Computed values

MgZr2O5 (space group Cmcm, no. 63) was studied in a search for hops corrected in HSE06 (with a learned potential, which alone relaxed some or all structures) (remark: here with no correction for the supercell's size), where its O vacancy migration barrier for 3D diffusion (HSE06) equals 1.56 eV.